First-principles data

| Compound | Symmetry | Functional | Result |
|---|---|---|---|
| V4Mo2Ru3 | P-3m1 | DFT (r2SCAN) | avg. Bader charge (V) 0.93 e; avg. Bader charge (Mo) -0.15 e; avg. Bader charge (Ru) -1.13 e |
| Li4FeW3O12 | P2 | r²SCAN+U | avg. Bader charge (Li) 0.91 e; avg. Bader charge (Fe) 1.51 e; avg. Bader charge (W) 3.16 e; avg. Bader charge (O) -1.22 e |
| Ta3NbFe2 | P4/mmm | DFT (r2SCAN) | maximum sphere-projected spin moment 1.80 Bohr magnetons |
| La3Co2Cu4 | C2/m | DFT (r2SCAN) | average volume per atom 20.5 A^3/atom |